Crystal	Space group	System	Method	Remark	Result
CeOs2B2	Fddd	-	r2SCAN	the magnetic order is undecided	largest atomic moment 0.54 μB; magnetisation 0.07 T; size of the spin polarisation at Fermi level 66 %; lead of parallel spins over the best other order 2 meV per magnetic atom
NaAu4In2	I4/mmm	-	r2SCAN	-	magnetic moment 0.00 μB per atom
scandium nickel platinum silicide Sc₆Ni₁₂Pt₄Si₇	F-43m	-	r2SCAN	-	shear modulus 79 GPa; Young's modulus 206 GPa
indium ruthenium oxide In₂Ru₂O₇	Fd-3m	-	r2SCAN+rVV10	-	formation energy -1.50 eV per atom
barium oxide BaO	P6₃/mmc	-	TDDFT on the F centre (PBE0, in an embedded cluster)	-	mean energy of the F centre's absorption band by TDDFT 2.18 eV; photon energy of the lowest part of the F centre's band by TDDFT 1.92 eV; splitting of the F centre's band by TDDFT 0.77 eV
molybdenum nitride Mo₅N₈	P2/m	-	r2SCAN	-	volume 10.2 Å³ per atom
Pt-Al compound Pt₃Al	Pm-3m	(110) face	r2SCAN	-	surface energy 1.98 J/m²
Cs₃LiCu₂Te₂S (010) surface	Cmcm	-	r2SCAN	-	surface energy 0.09 J/m²
Ca2AlNbO6	P21/c	-	r2SCAN	-	formation energy -3.29 eV per atom
RbTlTi2O5	Cm	-	HSE06	-	calculated band gap 4.08 eV
LuWO₄Br	P4/nmm	-	r2SCAN	-	magnetic moment 0.00 μB per atom
zinc-blende GaSb	F-43m	-	r2SCAN	-	volume 28.8 Å³ per atom
Zn₂GaSbN₄	Pna2₁	-	r2SCAN+rVV10	-	formation energy -0.22 eV per atom
calcium bismuth vanadium oxide Ca₂BiVO₆	Cmc2₁	-	HSE06	-	calculated least direct gap 4.21 eV
Mg-Ru-Al compound MgRuAl₂	Fm-3m	(110) face	r2SCAN	on (110), next to Ru	energy of H2's fragments side by side in r2SCAN -0.57 eV
strontium lead sulfide Sr₇PbS₈	P4/mmm	-	r2SCAN+rVV10	-	magnetic moment 0.00 μB per atom